Relaxed structures from a DFT study of CH3C(CH3)NCHCH2 adsorbed on Al-terminated Ni2Al3(10-11)

They can include metastable forms and reference structures, such as a clean host or a free molecule. Learned potentials proposed many of the starting structures, and made any amorphous part.

A slab (Al60C5H9NNi30), relaxed in rev-vdW-DF2 with the first 50 atoms held:
105
Lattice="11.7163 0 0 -5.5533 10.3166 0 0 0 27.5" pbc="T T F"
Al 5.361 1.13 6
Al 1.908 3.193 6
Al -1.546 5.256 6
Al 6.716 7.32 6
Al 3.262 9.383 6
Al 2.685 0.572 6.108
Al 8.154 1.882 6.054
Al -0.769 2.635 6.108
Al 4.7 3.946 6.054
Al 7.493 4.698 6.108
Al 1.246 6.009 6.054
Al 4.039 6.762 6.108
Al -2.208 8.072 6.054
Al 0.585 8.825 6.108
Al 6.055 10.136 6.054
Ni 9.837 0.777 7.418
Ni 6.383 2.841 7.418
Ni 2.929 4.904 7.418
Ni -0.524 6.967 7.418
Ni -3.978 9.031 7.418
Ni 7.162 0.221 7.528
Ni 3.708 2.284 7.528
Ni 0.254 4.348 7.528
Ni -3.2 6.411 7.528
Ni 5.063 8.474 7.528
Al 2.598 0.427 8.839
Al -0.856 2.49 8.839
Al 7.407 4.553 8.839
Al 3.953 6.617 8.839
Al 0.499 8.68 8.839
Al 5.391 1.179 8.892
Al 8.184 1.932 8.946
Al 1.937 3.243 8.892
Al 4.73 3.995 8.946
Al -1.517 5.306 8.892
Al 1.276 6.059 8.946
Al 6.746 7.369 8.892
Al -2.178 8.122 8.946
Al 3.292 9.433 8.892
Al 6.085 10.185 8.946
Ni 7.074 0.074 10.257
Ni 3.62 2.138 10.257
Ni 0.166 4.201 10.257
Ni -3.287 6.264 10.257
Ni 4.975 8.328 10.257
Ni 0.945 1.582 10.366
Ni 9.207 3.645 10.366
Ni 5.753 5.708 10.366
Ni 2.299 7.771 10.366
Ni -1.155 9.835 10.366
Al 8.095 1.831 11.62
Al 1.233 5.929 11.622
Al -2.249 7.982 11.645
Al 5.998 10.061 11.647
Al 2.622 0.468 11.729
Al 5.427 1.223 11.735
Al -0.848 2.513 11.708
Al 4.641 3.848 11.69
Al 6.777 7.425 11.719
Al 0.516 8.697 11.708
Al 1.957 3.288 11.762
Al 7.436 4.613 11.781
Al -1.466 5.342 11.758
Al 3.986 6.667 11.77
Al 3.304 9.496 11.753
Ni 0.842 1.391 13.216
Ni 6.39 2.932 13.244
Ni 9.082 3.445 13.241
Ni 5.635 5.523 13.214
Ni 2.182 7.569 13.232
Ni -3.939 9.102 13.223
Ni -1.278 9.646 13.198
Ni 9.897 0.878 13.254
Ni 3.025 4.952 13.266
Ni -0.466 7.061 13.256
Al 7.91 1.521 14.325
Al 1.028 5.601 14.319
Al 5.207 1.204 14.39
Al -0.665 2.778 14.433
Al 2.073 3.096 14.445
Al -1.63 5.278 14.44
Al 6.7 7.279 14.368
Al -2.377 7.81 14.432
Al 0.651 8.97 14.436
Al 3.294 9.348 14.431
Al 5.892 9.848 14.43
Al 2.654 0.514 14.532
Al 7.471 4.593 14.687
Al 3.969 6.739 14.666
Al 4.698 3.862 14.753
N 5.432 4.563 16.51
H 2.816 5.463 16.584
H 6.482 2.142 16.702
C 6.889 4.302 16.675
C 3.627 6.199 16.676
C 4.906 5.644 17.037
H 8.15 2.59 17.163
C 7.091 2.893 17.229
H 7.588 6.321 17.254
H 3.33 7.048 17.301
C 7.611 5.276 17.602
H 8.671 4.983 17.651
H 5.54 6.254 17.691
H 6.799 2.847 18.296
H 7.211 5.243 18.635

A slab (Al60C5H9NNi30), relaxed in rev-vdW-DF2 with the first 50 atoms held:
105
Lattice="11.7163 0 0 -5.5533 10.3166 0 0 0 27.5" pbc="T T F"
Al 5.361 1.13 6
Al 1.908 3.193 6
Al -1.546 5.256 6
Al 6.716 7.32 6
Al 3.262 9.383 6
Al 2.685 0.572 6.108
Al 8.154 1.882 6.054
Al -0.769 2.635 6.108
Al 4.7 3.946 6.054
Al 7.493 4.698 6.108
Al 1.246 6.009 6.054
Al 4.039 6.762 6.108
Al -2.208 8.072 6.054
Al 0.585 8.825 6.108
Al 6.055 10.136 6.054
Ni 9.837 0.777 7.418
Ni 6.383 2.841 7.418
Ni 2.929 4.904 7.418
Ni -0.524 6.967 7.418
Ni -3.978 9.031 7.418
Ni 7.162 0.221 7.528
Ni 3.708 2.284 7.528
Ni 0.254 4.348 7.528
Ni -3.2 6.411 7.528
Ni 5.063 8.474 7.528
Al 2.598 0.427 8.839
Al -0.856 2.49 8.839
Al 7.407 4.553 8.839
Al 3.953 6.617 8.839
Al 0.499 8.68 8.839
Al 5.391 1.179 8.892
Al 8.184 1.932 8.946
Al 1.937 3.243 8.892
Al 4.73 3.995 8.946
Al -1.517 5.306 8.892
Al 1.276 6.059 8.946
Al 6.746 7.369 8.892
Al -2.178 8.122 8.946
Al 3.292 9.433 8.892
Al 6.085 10.185 8.946
Ni 7.074 0.074 10.257
Ni 3.62 2.138 10.257
Ni 0.166 4.201 10.257
Ni -3.287 6.264 10.257
Ni 4.975 8.328 10.257
Ni 0.945 1.582 10.366
Ni 9.207 3.645 10.366
Ni 5.753 5.708 10.366
Ni 2.299 7.771 10.366
Ni -1.155 9.835 10.366
Al 4.676 3.865 11.643
Al 1.214 5.92 11.647
Al -2.269 7.997 11.65
Al 5.993 10.08 11.639
Al 2.593 0.454 11.712
Al 5.406 1.228 11.75
Al 8.098 1.78 11.681
Al -1.477 5.373 11.696
Al 3.975 6.622 11.71
Al 0.525 8.721 11.716
Al -0.815 2.55 11.78
Al 1.989 3.278 11.765
Al 7.43 4.605 11.755
Al 6.756 7.434 11.751
Al 3.328 9.466 11.752
Ni 9.095 3.471 13.142
Ni 9.866 0.858 13.232
Ni 6.442 2.899 13.239
Ni -0.467 7.068 13.218
Ni 2.19 7.581 13.204
Ni -1.268 9.659 13.184
Ni 0.796 1.396 13.281
Ni 2.99 4.996 13.268
Ni 5.667 5.48 13.291
Ni -3.922 9.118 13.267
Al -1.573 5.258 14.322
Al 2.753 0.698 14.442
Al 5.421 1.073 14.433
Al 4.495 3.579 14.382
Al 1.069 5.752 14.433
Al 4.129 6.897 14.43
Al 6.825 7.228 14.42
Al 3.184 9.418 14.433
Al 5.834 9.78 14.375
Al 1.804 3.223 14.454
Al -2.317 7.842 14.454
Al 0.599 8.854 14.49
Al 8.06 1.713 14.608
Al -0.876 2.599 14.704
Al 7.524 4.561 14.672
C 8.486 2.488 16.464
N 7.807 3.809 16.528
C 10.03 2.567 16.579
H 6.208 5.847 16.787
H 10.384 1.651 17.087
H -1.361 3.42 17.204
H 8.063 1.854 17.26
C 7.386 4.256 17.674
C 6.558 5.496 17.767
H 7.141 6.305 18.24
H 5.682 5.317 18.413
H 8.665 3.085 18.972
C 7.679 3.566 18.975
H 6.926 2.783 19.168
H 7.62 4.285 19.802

A slab (Al60C5H9NNi30), relaxed in rev-vdW-DF2 with the first 50 atoms held:
105
Lattice="11.7163 0 0 -5.5533 10.3166 0 0 0 27.5" pbc="T T F"
Al 5.361 1.13 6
Al 1.908 3.193 6
Al -1.546 5.256 6
Al 6.716 7.32 6
Al 3.262 9.383 6
Al 2.685 0.572 6.108
Al 8.154 1.882 6.054
Al -0.769 2.635 6.108
Al 4.7 3.946 6.054
Al 7.493 4.698 6.108
Al 1.246 6.009 6.054
Al 4.039 6.762 6.108
Al -2.208 8.072 6.054
Al 0.585 8.825 6.108
Al 6.055 10.136 6.054
Ni 9.837 0.777 7.418
Ni 6.383 2.841 7.418
Ni 2.929 4.904 7.418
Ni -0.524 6.967 7.418
Ni -3.978 9.031 7.418
Ni 7.162 0.221 7.528
Ni 3.708 2.284 7.528
Ni 0.254 4.348 7.528
Ni -3.2 6.411 7.528
Ni 5.063 8.474 7.528
Al 2.598 0.427 8.839
Al -0.856 2.49 8.839
Al 7.407 4.553 8.839
Al 3.953 6.617 8.839
Al 0.499 8.68 8.839
Al 5.391 1.179 8.892
Al 8.184 1.932 8.946
Al 1.937 3.243 8.892
Al 4.73 3.995 8.946
Al -1.517 5.306 8.892
Al 1.276 6.059 8.946
Al 6.746 7.369 8.892
Al -2.178 8.122 8.946
Al 3.292 9.433 8.892
Al 6.085 10.185 8.946
Ni 7.074 0.074 10.257
Ni 3.62 2.138 10.257
Ni 0.166 4.201 10.257
Ni -3.287 6.264 10.257
Ni 4.975 8.328 10.257
Ni 0.945 1.582 10.366
Ni 9.207 3.645 10.366
Ni 5.753 5.708 10.366
Ni 2.299 7.771 10.366
Ni -1.155 9.835 10.366
Al 4.669 3.863 11.641
Al 1.194 5.921 11.642
Al -2.26 8.007 11.639
Al 2.604 0.445 11.718
Al 8.102 1.777 11.712
Al -0.836 2.526 11.734
Al 7.418 4.564 11.712
Al 3.977 6.653 11.721
Al 0.518 8.717 11.721
Al 3.328 9.49 11.706
Al 5.991 10.045 11.693
Al 5.41 1.23 11.772
Al 1.979 3.282 11.75
Al -1.503 5.36 11.755
Al 6.783 7.417 11.761
Ni 9.889 0.861 13.196
Ni 0.842 1.421 13.191
Ni 9.112 3.476 13.189
Ni 3 4.982 13.248
Ni 5.634 5.535 13.202
Ni 2.183 7.574 13.173
Ni -1.257 9.647 13.209
Ni 6.497 2.904 13.324
Ni -0.483 7.066 13.258
Ni -3.983 9.167 13.335
Al 3.272 9.384 14.342
Al 1.897 3.196 14.431
Al 4.551 3.621 14.394
Al 7.551 4.838 14.437
Al -1.533 5.237 14.435
Al 1.087 5.735 14.424
Al 6.574 7.404 14.434
Al -2.429 7.772 14.386
Al 2.777 0.689 14.45
Al 5.487 1.061 14.461
Al 4.019 6.799 14.502
Al 0.641 8.85 14.493
Al -0.759 2.654 14.58
Al 8.182 1.759 14.748
Al 5.907 10.116 14.695
N 11.214 0.58 16.541
C 10.551 1.91 16.458
C 9.007 1.855 16.609
H -4.532 8.813 16.827
H 8.679 2.785 17.108
H -0.718 2.555 17.232
H 8.689 1.017 17.257
C 11.631 0.147 17.693
C -4.845 9.203 17.805
H 6.277 8.428 18.318
H -3.947 9.377 18.422
C -0.349 0.873 18.98
H 10.39 1.37 18.977
H 0.42 1.649 19.14
H 11.428 0.176 19.826
